Calculated properties

Hf3MoN4 (P-6m2), on the lattice of Nb3MoN4; GGA-PBE; D(E) averaged from about 0.2 eV below to about 0.2 eV above EF: 0.513 states/eV per atom
WMo3 (P4/mmm); PET-OMAD-S (machine-learned potential); elastic stiffness c44: 86.74 GPa; ν_VRH: 0.334; vL (polycrystal): 5.630 km/s; shear sound speed (polycrystalline): 2.808 km/s; Debye temperature derived from elastic moduli: 376.8 K
AlBN2 (P-4m2); GGA-PBEsol; Hill-averaged shear modulus GH: 182.5 GPa; Hill-averaged Young's modulus: 446.8 GPa; elastic stiffness c11: 576.3 GPa; elastic stiffness c12: 43.79 GPa; elastic stiffness c13: 168.2 GPa
BaAl4 (I4/mmm); r²SCAN; D(E) averaged from about 0.2 eV below to about 0.2 eV above EF: 0.243 states/eV per atom